Q: What does MS0 give for a neutral hafnium monovacancy (V_{Hf}) in trigonal TaHfSSe3 (space group P3m1) (24-atom host supercell, chemical potentials taken from the elemental phases) (remark: doubtful: it includes the strain energy of another functional's geometry)?
A: The energy of formation is 6.84 eV.

Q: What does MS-PBEl give for a neutral gold monovacancy (V_{Au}) in trigonal AlAuNiHf (space group P-3m1) (32-atom host supercell, chemical potentials taken from the elemental phases) (remark: doubtful: it includes the strain energy of another functional's geometry)?
A: The energy of formation is 2.16 eV.

Q: What does PET-MAD-S 1.6 (machine-learned potential) give for a neutral gallium monovacancy (V_{Ga}) (next to 2 Ga, 6 Zn and 4 Zr) in orthorhombic Ga3Zn3Zr2 (space group Pmmm) (32-atom host supercell, chemical potentials taken from the elemental phases)?
A: The energy of formation is 1.68 eV.

Q: What does r²SCAN give for a neutral nitrogen interstitial (N_{i}) in tetragonal CuPd3Pt2 (space group P4/mmm) (54-atom host supercell, chemical potentials taken from the elemental phases)?
A: The energy of formation is 1.70 eV.

Q: What does r²SCAN give for a neutral Rh vacancy in La3Rh2Pt7 (space group C2/m) (36-atom cell, from the pure elements)?
A: The energy of formation is 0.63 eV.

Q: What does r2SCAN+rVV10 give for a neutral aluminum monovacancy (V_{Al}) (12-fold site) in trigonal Al6CoSi2 (space group P31m) (27-atom host supercell, chemical potentials taken from the elemental phases) (remark: doubtful: it includes the strain energy of another functional's geometry)?
A: The energy of formation is 1.73 eV.

Task: estimate the LDA result for a neutral niobium-on-ruthenium antisite (Nb_{Ru}) (13-fold site) in tetragonal Ru3NbSi2 (space group P4/mmm) (24-atom host supercell, chemical potentials taken from the elemental phases) (remark: doubtful: it includes the strain energy of another functional's geometry).
Answer: energy of formation 1.18 eV

Task: estimate the r2SCAN+SOC result for a neutral carbon monovacancy (V_{C}) (next to 6 Nb) in trigonal InNbHfC (space group P-3m1) (32-atom host supercell, chemical potentials taken from the elemental phases) (remark: doubtful: it includes the strain energy of another functional's geometry).
Answer: energy of formation 3.22 eV